r²SCAN run on TiP-type HfP finished: real part of the relative permittivity at 633 nm = -1.9, imaginary permittivity ε″ at 633 nm = 20
r2SCAN+rVV10 run on cubic Rb6BaCl8 in Fm-3m finished: hull distance = 43 meV/atom, cohesive energy Ec = 3.57 eV atom⁻¹, crystal density = 2.73 g/cm^3